{"formula": "TaBO4", "sg": "I41/amd", "xc": "the Bethe-Salpeter equation for an X-ray absorption spectrum (on r2SCAN's bands)", "cross-section at the first peak of the B K edge by the Bethe-Salpeter equation [Mb]": 2.66}
{"formula": "monoclinic Ba2Cd(BO3)2", "sg": "C2/m", "xc": "the Bethe-Salpeter equation for an X-ray absorption spectrum (on r2SCAN's bands)", "cross-section at the first peak of the B K edge by the Bethe-Salpeter equation [Mb]": 7.40}
{"formula": "hexagonal triiodoborane", "sg": "P63/m", "xc": "the Bethe-Salpeter equation for an X-ray absorption spectrum (on r2SCAN's bands)", "cross-section at the first peak of the B K edge by the Bethe-Salpeter equation [Mb]": 8.00}